DFT results

At the r2SCAN meta-GGA level, Al on Si's site next to interstitial C in 4H-SiC in P63mc (4H polytype, charge +1, Cs symmetry, atom: the defect's C, with 1 C, 1 Si and 1 Al as neighbours) shows an on-site IFC along the stiffest principal axis (rest of the lattice fixed) of 79.3 eV/Å², a middle eigenvalue of the on-site force-constant matrix with all other atoms held fixed of 15.7 eV/Å² and a minimum principal value of the onsite force-constant tensor Φ_ii (all other atoms clamped) of 6.80 eV/Å².
According to r2SCAN meta-GGA, Al on In's site next to interstitial H in bixbyite In2O3 in Ia-3 (charge +1, C1 symmetry, atom: the defect's H, with 1 O as neighbours) has an on-site IFC along the stiffest principal axis (rest of the lattice fixed) of 40.9 eV/Å², a middle eigenvalue of the on-site force-constant matrix with all other atoms held fixed of 3.50 eV/Å², a minimum principal value of the onsite force-constant tensor Φ_ii (all other atoms clamped) of 2.42 eV/Å² and a ΔZPE (H − D, harmonic approximation) of 90 meV.
At the r2SCAN meta-GGA level, the C_{O}–Cu_{i} complex in quartz (silica) in No. 154 (charge -1, C1 symmetry, atom: the defect's C, with 3 Si as neighbours) shows an on-site IFC along the stiffest principal axis (rest of the lattice fixed) of 48.6 eV/Å², a middle eigenvalue of the on-site force-constant matrix with all other atoms held fixed of 41.8 eV/Å² and a minimum principal value of the onsite force-constant tensor Φ_ii (all other atoms clamped) of 6.86 eV/Å².
According to r2SCAN meta-GGA, B on Mg's site next to interstitial H in MgO in Fm-3m (charge +2, Cs symmetry, atom: the defect's B, with 3 O and 3 Mg as neighbours) has an on-site IFC along the stiffest principal axis (rest of the lattice fixed) of 44.2 eV/Å², a middle eigenvalue of the on-site force-constant matrix with all other atoms held fixed of 41.2 eV/Å² and a minimum principal value of the onsite force-constant tensor Φ_ii (all other atoms clamped) of 17.8 eV/Å².
At the r2SCAN meta-GGA level, an O_{N} center in β-silicon nitride in No. 176 (charge +1, C3h symmetry, atom: the defect's O, with 3 Si as neighbours) shows an on-site IFC along the stiffest principal axis (rest of the lattice fixed) of 21.6 eV/Å², a middle eigenvalue of the on-site force-constant matrix with all other atoms held fixed of 21.5 eV/Å² and a minimum principal value of the onsite force-constant tensor Φ_ii (all other atoms clamped) of 10.0 eV/Å².
At the r2SCAN meta-GGA level, the N_{P}–Va_{P} complex in zincblende indium phosphide (charge +3, Cs symmetry, atom: the defect's N, with 4 In as neighbours) shows an on-site IFC along the stiffest principal axis (rest of the lattice fixed) of 12.3 eV/Å², a middle eigenvalue of the on-site force-constant matrix with all other atoms held fixed of 9.33 eV/Å² and a minimum principal value of the onsite force-constant tensor Φ_ii (all other atoms clamped) of 7.56 eV/Å².
At the r2SCAN meta-GGA level, the C_{S}–H_{i} complex in 2H-tungsten disulfide in No. 194 (2H polytype, at the measured lattice, charge -1, C3v symmetry, atom: the defect's C, with 1 H and 3 W as neighbours) shows an on-site IFC along the stiffest principal axis (rest of the lattice fixed) of 50.6 eV/Å², a middle eigenvalue of the on-site force-constant matrix with all other atoms held fixed of 16.3 eV/Å² and a minimum principal value of the onsite force-constant tensor Φ_ii (all other atoms clamped) of 16.1 eV/Å².
According to r2SCAN meta-GGA, the C_{i}–H_{i} complex in diamond cubic silicon in No. 227 (charge -1, C1 symmetry, atom: the defect's H, with 1 C as neighbours) has an on-site IFC along the stiffest principal axis (rest of the lattice fixed) of 29.5 eV/Å², a middle eigenvalue of the on-site force-constant matrix with all other atoms held fixed of 4.09 eV/Å², a minimum principal value of the onsite force-constant tensor Φ_ii (all other atoms clamped) of 3.17 eV/Å² and a ΔZPE (H − D, harmonic approximation) of 85 meV.
According to r2SCAN meta-GGA, F on N's site next to F on N's site in wurtzite GaN in P63mc (charge +2, C1 symmetry, atom: the defect's F with the longer distance to its nearest Ga, with 3 Ga and 1 F as neighbours) has an on-site IFC along the stiffest principal axis (rest of the lattice fixed) of 7.68 eV/Å², a middle eigenvalue of the on-site force-constant matrix with all other atoms held fixed of 4.61 eV/Å² and a minimum principal value of the onsite force-constant tensor Φ_ii (all other atoms clamped) of 3.60 eV/Å².
At the r2SCAN meta-GGA level, N on O's site next to interstitial H in monoclinic ZrO2 in P21/c (charge 0, at a 3-fold site of O, C1 symmetry, atom: the defect's N, with 1 H, 3 Zr and 2 O as neighbours) shows an on-site IFC along the stiffest principal axis (rest of the lattice fixed) of 41.7 eV/Å², a middle eigenvalue of the on-site force-constant matrix with all other atoms held fixed of 24.8 eV/Å² and a minimum principal value of the onsite force-constant tensor Φ_ii (all other atoms clamped) of 13.5 eV/Å².
According to r2SCAN meta-GGA, the Mg_{Zn}–H_{i} complex in wurtzite zinc oxide (charge +1, Cs symmetry, atom: the defect's H, with 1 O as neighbours) has an on-site IFC along the stiffest principal axis (rest of the lattice fixed) of 47.7 eV/Å², a middle eigenvalue of the on-site force-constant matrix with all other atoms held fixed of 1.38 eV/Å², a minimum principal value of the onsite force-constant tensor Φ_ii (all other atoms clamped) of 1.30 eV/Å² and a ΔZPE (H − D, harmonic approximation) of 84 meV.
At the r2SCAN meta-GGA level, the H_{i}–O_{i} complex in monoclinic hafnium oxide in No. 14 (charge -1, C1 symmetry, atom: the defect's H, with 1 O and 2 Hf as neighbours) shows an on-site IFC along the stiffest principal axis (rest of the lattice fixed) of 46.6 eV/Å², a middle eigenvalue of the on-site force-constant matrix with all other atoms held fixed of 3.73 eV/Å², a minimum principal value of the onsite force-constant tensor Φ_ii (all other atoms clamped) of 2.42 eV/Å² and a ΔZPE (H − D, harmonic approximation) of 95 meV.
According to r2SCAN meta-GGA, a C_{O} center in β-gallium oxide in No. 12 (charge +4, at a 4-fold site of Ga and a 3-fold site of O, C1 symmetry, atom: the defect's C, with 3 O as neighbours) (remark: further local modes may be missing) has an on-site IFC along the stiffest principal axis (rest of the lattice fixed) of 70.9 eV/Å², a middle eigenvalue of the on-site force-constant matrix with all other atoms held fixed of 68.0 eV/Å² and a minimum principal value of the onsite force-constant tensor Φ_ii (all other atoms clamped) of 20.8 eV/Å².
At the r2SCAN meta-GGA level, the P_{Se}–H_{i} complex in 2H-tungsten diselenide (2H polytype, at the measured lattice, charge 0, C3v symmetry, atom: the defect's H, with 1 P as neighbours) shows an on-site IFC along the stiffest principal axis (rest of the lattice fixed) of 21.5 eV/Å², a middle eigenvalue of the on-site force-constant matrix with all other atoms held fixed of 1.46 eV/Å², a minimum principal value of the onsite force-constant tensor Φ_ii (all other atoms clamped) of 1.44 eV/Å² and a ΔZPE (H − D, harmonic approximation) of 66 meV.
According to r2SCAN meta-GGA, the N_{Ge}–Sb_{Ge} complex in diamond-cubic germanium (at the measured lattice, charge 0, C3v symmetry, atom: the defect's N, with 3 Ge as neighbours) has an on-site IFC along the stiffest principal axis (rest of the lattice fixed) of 15.2 eV/Å², a middle eigenvalue of the on-site force-constant matrix with all other atoms held fixed of 15.2 eV/Å² and a minimum principal value of the onsite force-constant tensor Φ_ii (all other atoms clamped) of 2.55 eV/Å².
At the r2SCAN meta-GGA level, Al on Zr's site next to interstitial H in HfZrO4 in Pc (polar orthorhombic phase, Hf and Zr in alternate (001) planes, charge 0, C1 symmetry, atom: the defect's H, with 1 O and 1 Hf as neighbours) (remark: further local modes may be missing) shows an on-site IFC along the stiffest principal axis (rest of the lattice fixed) of 42.1 eV/Å², a middle eigenvalue of the on-site force-constant matrix with all other atoms held fixed of 4.28 eV/Å², a minimum principal value of the onsite force-constant tensor Φ_ii (all other atoms clamped) of 1.32 eV/Å² and a ΔZPE (H − D, harmonic approximation) of 89 meV.
At the r2SCAN meta-GGA level, the Va_{O}–H_{i} complex in rhombohedral lanthanum aluminate (charge +1, C2 symmetry, atom: the defect's H, with 2 Al and 2 La as neighbours) (remark: the H fills the vacancy) shows an on-site IFC along the stiffest principal axis (rest of the lattice fixed) of 4.90 eV/Å², a middle eigenvalue of the on-site force-constant matrix with all other atoms held fixed of 3.63 eV/Å², a minimum principal value of the onsite force-constant tensor Φ_ii (all other atoms clamped) of 3.27 eV/Å² and a ΔZPE (H − D, harmonic approximation) of 55 meV.
According to r2SCAN meta-GGA, the Al_{Ti}–H_{i} complex in anatase titanium dioxide in No. 141 (charge 0, C1 symmetry, atom: the defect's H, with 1 O as neighbours) has an on-site IFC along the stiffest principal axis (rest of the lattice fixed) of 44.8 eV/Å², a middle eigenvalue of the on-site force-constant matrix with all other atoms held fixed of 3.25 eV/Å², a minimum principal value of the onsite force-constant tensor Φ_ii (all other atoms clamped) of 2.00 eV/Å² and a ΔZPE (H − D, harmonic approximation) of 91 meV.
At the r2SCAN meta-GGA level, Mg on C's site next to N on C's site in C in Fd-3m (charge +1, C3v symmetry, atom: the defect's N, with 3 C and 1 Mg as neighbours) shows an on-site IFC along the stiffest principal axis (rest of the lattice fixed) of 48.6 eV/Å², a middle eigenvalue of the on-site force-constant matrix with all other atoms held fixed of 41.5 eV/Å² and a minimum principal value of the onsite force-constant tensor Φ_ii (all other atoms clamped) of 41.0 eV/Å².
At the r2SCAN meta-GGA level, the P_{Si}–H_{i} complex in zincblende SiGe (an ordered alloy, charge 0, C3v symmetry, atom: the defect's H, with 1 P as neighbours) (remark: may depend on the cell's size and k-points) shows an on-site IFC along the stiffest principal axis (rest of the lattice fixed) of 11.4 eV/Å², a middle eigenvalue of the on-site force-constant matrix with all other atoms held fixed of 2.95 eV/Å², a minimum principal value of the onsite force-constant tensor Φ_ii (all other atoms clamped) of 2.91 eV/Å² and a ΔZPE (H − D, harmonic approximation) of 64 meV.
According to r2SCAN meta-GGA, N on S's site next to Ta on Mo's site in 2H-MoS2 in P63/mmc (2H polytype, at the measured lattice, charge 0, Cs symmetry, atom: the defect's N, with 2 Mo and 1 Ta as neighbours) has an on-site IFC along the stiffest principal axis (rest of the lattice fixed) of 18.5 eV/Å², a middle eigenvalue of the on-site force-constant matrix with all other atoms held fixed of 17.1 eV/Å² and a minimum principal value of the onsite force-constant tensor Φ_ii (all other atoms clamped) of 14.0 eV/Å².
At the r2SCAN meta-GGA level, N on O's site next to N on O's site in α-Al2O3 in R-3c (charge +2, C1 symmetry, atom: one of the defect's two N, with 1 N and 3 Al as neighbours) shows an on-site IFC along the stiffest principal axis (rest of the lattice fixed) of 48.8 eV/Å², a middle eigenvalue of the on-site force-constant matrix with all other atoms held fixed of 16.3 eV/Å² and a minimum principal value of the onsite force-constant tensor Φ_ii (all other atoms clamped) of 12.1 eV/Å².
At the r2SCAN meta-GGA level, an Al_{La} center in A-lanthanum oxide (charge 0, C3 but nearly C3v symmetry, atom: the defect's Al, with 4 O as neighbours) shows an on-site IFC along the stiffest principal axis (rest of the lattice fixed) of 25.5 eV/Å², a middle eigenvalue of the on-site force-constant matrix with all other atoms held fixed of 25.2 eV/Å² and a minimum principal value of the onsite force-constant tensor Φ_ii (all other atoms clamped) of 20.1 eV/Å².
At the r2SCAN meta-GGA level, interstitial N in wurtzite AlN in P63mc (charge +1, Cs symmetry, atom: the defect's N, with 1 N and 2 Al as neighbours) shows an on-site IFC along the stiffest principal axis (rest of the lattice fixed) of 63.2 eV/Å², a middle eigenvalue of the on-site force-constant matrix with all other atoms held fixed of 19.9 eV/Å² and a minimum principal value of the onsite force-constant tensor Φ_ii (all other atoms clamped) of 3.85 eV/Å².